Simulation summary

Crystal; Space group; Case; Method; Remark; Result
beta-SiC; -; W in an interstitial position, in the lowest form on its migration path; PBEsol; not checked against measurements; "ΔV_rel (q = +1, E_F = E_V) 21.0 Å3; Ω_rel for q = +1 with E_F at the conduction-band minimum 20.4 Å3"
SiH2Cl2 adsorbed on W(110); -; -; optB88-vdW//rev-vdW-DF2; "the same calculation in rev-vdW-DF2 missed its lab check on binding energies; some starts fell apart, so it may be short-lived"; "G_ads (harmonic), 10 Pa, 200 °C -1.31 eV; G_ads (harmonic), 10 Pa, 300 °C -1.05 eV; G_ads (harmonic), 10 Pa, 400 °C -0.79 eV"
Ge; -; complex formed by F in an interstitial position and P on a lattice site, at the measured lattice, charge 0, atom: P with 4 Ge at 2.40 to 2.62 Å, part of the defect; HSE06 ΔSCF on r2SCAN geometries; "such values missed their lab check, which had only other elements; one k-point can split like atoms by about 0.3 eV"; P 2p binding energy minus that of phosphorus substituting for germanium in charge state +1 -0.60 eV
tetragonal (P4mm) PbTiO3(001) sandwiched between short-circuited Cr(001) electrodes; -; 17 cation planes thick, ending in PbO, bcc Cr strained to fit the film, abrupt single-domain model; PBEsol with a finer k-mesh on r2SCAN+rVV10 geometries; "the same calculation in HSE06 missed its lab check; carriers spilled into the film in r2SCAN+rVV10, so barriers and fields reflect a pinned band edge, not the interface"; "electron Schottky barrier height with polarization pointing away from the interface -0.10 eV; electron barrier height for polarization directed toward the interface 0.08 eV; hole barrier height for polarization directed away from the interface 1.80 eV; Φ_p (P pointing toward the interface) 1.62 eV"
beryllium-substituted zincblende AlN with a cation-site dopant fraction of 12.5% balanced by vacancies at 4.17% of the nitrogen positions; -; stress-free, one quasi-random Al42Be6N46 cell; PBEsol; not checked against measurements; lattice parameter a 4.351 Å
third transition state in the aqueous cleavage of the In-N bond of [In(OH)3-NH2]⁻ (a cluster model of InN in an alkali) by HF2⁻; -; "3 further explicit waters, etchant at 1 mol/L, a path on which the metal first binds the new group; at this point: In-N breaks"; B3LYP-D4/C-PCM; continuum solvation is poor at so high a charge; "In–N distance to the leaving group 2.838 Å; magnitude of the unstable-mode frequency 116 cm-1"
amorphous InGaZnO4 of low density (5.53 g/cm³); -; O atom (bonded to 2 In and 2 Ga at 1.90 to 2.39 Å), defect-free, quenched sample 8; r2SCAN with semicore states; "such values missed their lab check; a learned potential made the glass"; ¹⁷O NMR quadrupolar coupling parameter C_Q 1.70 MHz
amorphous Al2O3 with 7.2 OH per nm²; -; "reaction Mo(CO)6 → Mo(CO)5* + CO at a full inhibitor layer of ethanethiol (bound by EtSH + OH* → C2H5S* + H2O; 4.5 per nm²), 1.11 nm² cell, gas at 10 Pa"; transition-state theory on r2SCAN+rVV10; "not checked against measurements; from a constrained structure, not a true saddle; one patch of a glass that a learned potential made; the slab has a lower form; with estimated vibrations"; "common logarithm of the net per-site reaction rate in s⁻¹ at 150 °C, competition from other reactions ignored -28.8; common logarithm of the net per-site reaction rate in s⁻¹ at 250 °C, competition from other reactions ignored -23.3; common logarithm of the net per-site reaction rate in s⁻¹ at 350 °C, competition from other reactions ignored -19.5"
hydrogen transfer from C2H5* to the Sc/Si-terminated ScSi(010) surface (c < a < b axis convention) to give C2H4* and H*; -; -; rev-vdW-DF2; -; "C-H bond length in the transition state (breaking bond) 1.75 Å; abs(ν_imag) at the TS, rigid slab 377 cm-1; Bader charge on the adsorbate in the transition state (net) -0.67 e; ΔZPE‡ (forward) -0.13 eV"
V_N near the interfaces of Si3N4 on polar-terminated GaN; -; 3.7 Å into the amorphous Si3N4 from interface 1, the Ga face, (0001), of GaN against Si3N4, at a site bonded to 3 Si; r2SCAN; "one site in one model; the defect moves or rebonds away from this site; includes a wider rearrangement of the stack; the same calculation in HSE06 missed its lab check"; E_t − E_v (+1/-1), GaN 1.82 eV
Mg at the Σ3 STGB (boundary plane (111), tilt axis [1-10]) in bcc Mo; -; substituting for Mo, 5.82 solute atoms per nm²; PBEsol + Landauer transport; "the same calculation in r2SCAN missed its lab check on pure metals' clean boundaries; may not be converged"; "solute-induced increase in specific grain boundary resistance 0.75 fΩ m²; ASR (area-specific resistance) 1.52 fΩ m²; 1 − T̄ (T̄ = mean electron transmission probability) 65.6 %; G/A (Landauer) 0.4305 ×10¹⁵ S/m²"
gas-phase dissociative electron attachment e⁻ + Ge(allyl)2 → Ge(allyl)⁻ + allyl; -; -; B2GP-PLYP-D3(BJ)//ωB97X-D3(BJ); not checked against measurements; reaction threshold energy from thermochemistry at 0 K 1.42 eV
the gas-phase reaction [HfCl4]2 → 2 HfCl4; -; -; a collision-limit estimate on ωB97M-V//PBE0-D3(BJ); "not checked against measurements; at the collision or kT/h limit"; upper bound on log10(k∞/s⁻¹) at 200 °C 13.0
hydroxylated m-HfO2(-111) with terminal and bridging OH coverages of 2.3 and 2.3 nm⁻²; -; "surface O atom (bonded to 3 Hf, and to Hf of the adsorbate; 1.2 Å below the adsorbate-free surface's top heavy atom) beside the adsorbed product of the step O-H* + Hf(OtBu)4 → O-Hf(OtBu)3* + tBuOH, coverage 0.76 per nm²"; r2SCAN+rVV10; the product may have lower forms; "d_min(O–Hf) 2.19 Å; length of the longest oxygen–hafnium bond 2.32 Å; bond length between surface O and adsorbate Hf 2.16 Å"
InP; F-43m; in shear on (001) along [110], other stresses relaxed; r2SCAN; -; "true (Cauchy) shear stress when sheared by 1.4% 0.64 GPa; true (Cauchy) shear stress when sheared by 3.5% 1.60 GPa; true (Cauchy) shear stress when sheared by 7% 3.16 GPa; true (Cauchy) shear stress when sheared by 10.5% 4.66 GPa; true (Cauchy) shear stress when sheared by 14% 6.04 GPa; true (Cauchy) shear stress when sheared by 17.5% 7.27 GPa"
the reaction Co(CO)3(NO)(g) + 9/4 SiH3Cl(g) → CoSi2(s) + 1/4 SiCl2(g) + 3 CO(g) + 7/4 HCl(g) + NH3(g) + H2O(g); -; -; ωB97M-V with measured sublimation enthalpies and rev-vdW-DF2's formation energy of the solid; this method missed its lab check; reaction enthalpy at 298 K -3.56 eV
gaseous SiCl(NHMe); -; name: chloro(methylamido)silicon; ωB97M-V without VV10//ωB97X-D3(BJ); -; net dipole moment 2.90 D
P substituting for Ru at the coincidence interface of RuAl(110) with Ti-terminated TiN(111); -; substituting on the most compressed Ru site, one solute atom per 1.64 nm², matched at 13:21 surface cells, rotated by 11.3°, TiN strained by 1.7% and -1.2%; r2SCAN; "not checked against measurements; an idealized interface, with no sites tried inside the TiN; a lower, rearranged form isn't counted"; bulk-to-segregation-site energy difference for the solute, substitutional in bulk RuAl as reference (negative = exothermic segregation) -0.31 eV
one rhodium atom on an unsupported 1T-phase SnS2 monolayer with one sulfur vacancy on the upper side; -; where it lands from above, in a periodic sheet of 47 atoms; r2SCAN+rVV10; -; "top filled electronic level, measured from the vacuum level on the side where the atom sits -6.35 eV; absolute LUMO level on the vacuum scale, atom side -5.71 eV"
overlayer of SiCl on the TiSi2(131) slab terminated by both Si and Ti atoms (Strukturbericht C54, bulk axes a < b < c); -; 1.11 nm² cell; rev-vdW-DF2; "not checked against measurements; at best metastable in rev-vdW-DF2"; "Ē_f per adsorbate (θ = 0.9 nm⁻², zero of energy: SiH4(g), HCl(g), H2(g)) -1.82 eV; Ē_f per adsorbate (θ = 10.9 nm⁻², zero of energy: SiH4(g), HCl(g), H2(g)) -1.09 eV"
short-circuited Pt(111)/HfO2(111)/Pt(111) capacitor with the film in the ferroelectric Pca2_1 phase; -; 6 cation planes thick, fcc Pt strained to fit the film, abrupt single-domain model, polarization counted from cubic fluorite; RPBE on r2SCAN+rVV10 geometries; "the same calculation in r2SCAN+rVV10 missed its lab check; an electrode reconstructed; includes any change in the interface's bonding"; ΔΦ_B for electrons (P away from electrode − P toward electrode) -0.11 eV
WC; P-6m2, hexagonal; Cu diffusion via vacancies, on C's site, paired with a vacancy of C, rich limits set by the pure elements or spontaneous vacancies, ignoring other compounds; r2SCAN; "this method missed its lab check; diffusion in real samples may be far faster"; "diffusion activation energy at the equilibrium vacancy concentration under W-rich conditions 4.71 eV; diffusion activation energy at the equilibrium vacancy concentration under C-rich conditions 5.17 eV"
gas-phase dissociative ionization e⁻ + PH2(NMe2) → PH(NMe2) + H⁺ + 2 e⁻; -; -; ωB97M-V//ωB97X-D3(BJ); not checked against measurements; reaction threshold energy from thermochemistry at 0 K 16.59 eV
gas-phase reaction Al(CH3)ClF → AlF + CH3Cl; -; -; transition-state theory on r2SCAN-D4//PBE0-D3(BJ) with Lindemann falloff; "the same calculation in ωB97M-V missed its lab check on main-group rates; the program warned about an electronic state; a bond opens before this saddle, over an unknown barrier"; upper-limit log10 k (k in s⁻¹) at 300 °C with 100 Pa of N2 as bath gas -24.4